Simulation summary

* Sc2FeSiSn (space group C2/m), neutral Sn-on-Fe antisite, 30-atom cell: PBEsol mean radial shift ⟨Δr⟩ of the defect's first neighbours (negative if inward) 0.260 Å, maximum change in position of a host atom 0.364 Å
* MgNi2AsO6 (space group R3), neutral Ni vacancy (site 2 of 2), 40-atom cell: r2SCAN mean radial shift ⟨Δr⟩ of the defect's first neighbours (negative if inward) 0.117 Å, maximum change in position of a host atom 0.291 Å